## Ba2LaNbO6 (C2/m), [100] axis strained by +2%, remaining dimensions unchanged
HSE06 results
remark: without LO-TO splitting
highest optical phonon frequency at Γ: 765 1/cm

## SrZrPb2O7 (C2)
r2SCAN50 results
calculated bandgap energy: 4.9 eV

## Sr2AuBiO6 (C2/m)
optB86b-vdW results
remark: doubtful
electron effective mass m*: 0.69 m0

## BaSrPtI (P21/m)
PBEsol results
density: 6.762 g cm⁻³
average nearest-neighbor distance ⟨dNN⟩: 3.167 Å
lattice parameter a: 6.379 Å
b-axis length: 4.551 Å
lattice parameter c: 9.386 Å
lattice angle β of the conventional cell: 99.67 degrees

## ScZn3GaO6 (R3m)
r2SCAN results
remark: without LO-TO splitting
highest optical phonon frequency at Γ: 655 1/cm

## Li4Pd4Ge (I4/mmm)
PBEsol results
lowest Γ-point phonon frequency excluding acoustic modes (imaginary reported as negative): 92.04 1/cm

## W2VC3 (Cm)
HSE06 results
calculated bandgap energy: 0.0 eV

## BaAuZnIn (R3m)
PBEsol results
formation energy per atom: -0.4 eV per atom

## ordered Rb0.5Cs0.5AgAuP (C2)
TM results
formation energy per atom: -0.1 eV per atom

## Ti2Al (P63/mmc)
r2SCAN+D3(BJ) results
cell volume per atom: 16 Å3/atom

## K2NaRhH6 (P-3m1)
BLYP results
formation energy per atom: -0.4 eV per atom

## Ge2BiSbSe5 (Cm), uniaxial [100] strain of -0.5%
GW (G0W0@HSE06) results
calculated bandgap energy: 0.3 eV

## SnGe7Si4 (P1)
WC results
calculated bandgap energy: 0.3 eV

## Mn6Zn2CN (Fm-3m)
vdW-DF-C09 results
net spin moment: 1.5 μB per atom

## BeCdSn2Bi4 (I-4)
PBEsol+D3(BJ) results
N(E) within ~0.2 eV of EF: 0.121 states/eV per atom

## ScZrRhCu (F-43m), at p = 12 GPa
HSE06 results
lowest Γ-point phonon frequency excluding acoustic modes (imaginary reported as negative): 104.6 1/cm